Computed values

According to r2SCAN+rVV10, Sr3As4 (Fdd2) has a B0 of 43 GPa. According to r2SCAN meta-GGA, Bi2Ge2Se5 (P-3m1, #164) has a magnetic moment of 0.00 μB/atom. According to r2SCAN meta-GGA, Rb3As (P63/mmc) has a magnetic moment of 0.00 μB/atom. According to r2SCAN meta-GGA, Nb5W3 (P4/mmm, #123) has a mean atomic volume of 17.1 A^3/atom. According to r2SCAN meta-GGA, Zr3VFe8 (R3m, #160) has a mean atomic volume of 14.4 A^3/atom. According to r2SCAN meta-GGA, La5Au2 (C2/c, #15) has a magnetic moment of 0.00 μB/atom. At the r2SCAN meta-GGA level, Cu16Cd7SnSi8Se24S8(111) surface (Cm, #8) shows a surface formation energy of 0.41 J/m^2. At the r2SCAN meta-GGA level, Zn2VO4 (P4122) shows a shear modulus of 61 GPa and a Young's modulus E of 164 GPa.